Computed values

LDA gives ZrTiFe2Ir2Ga2 (I222) (remark: doubtful: it includes the strain energy of another functional's geometry) an E − E(P$\bar{4}$m2 order, 100% unlike pairs) of 69.82 meV per atom.
r2SCAN gives TiMnFe2Ir2Al2 (Fmm2) (remark: doubtful: it includes the strain energy of another functional's geometry) an E − E(P$\bar{4}$m2 order, 100% unlike pairs) of 24.16 meV per atom.
vdW-DF2 gives MnFeIr$_{2}$Co$_{2}$In$_{2}$ (P$\bar{4}$m2) (P-4m2 order with 67% unlike pairs) (remark: doubtful: it includes the strain energy of another functional's geometry) an E − E(P$\bar{4}$m2 order, 100% unlike pairs) of 53.14 meV per atom.
LDA predicts that Ti2Rh2Co2ZnAl (Fmm2) (remark: doubtful: it includes the strain energy of another functional's geometry) has an E − E(P$\bar{4}$m2 order, 100% unlike pairs) of 55.02 meV per atom.